DFT results

r2SCAN+SOC predicts that a neutral S vacancy in a sheet of NbS2 (36-atom cell) has a workfunction of 5.94 eV. DFT-LDA predicts that a 2D sheet of AgF2 [P2_1/c, No. 14] (layer number N = 1) has a workfunction of 7.54 eV.